1. tetragonal Fe2RhTa (No. 139): MACE-MPA-0 (machine-learned potential) lowest optical phonon at the zone centre (negative if imaginary) 93.59 cm⁻¹
2. hexagonal AuSbSr (No. 187), uniaxial [11-20] strain of -1.6%: DFT (PBEsol) (remark: without LO-TO splitting) top optical phonon 163 cm-1
3. W3TaN4 (Pm): PET-MAD-S 1.6 (machine-learned potential) volume 12.1 Å³/atom
4. rhombohedral STeW (No. 160), at 2 GPa: DFT-LDA volume 19.5 Å³/atom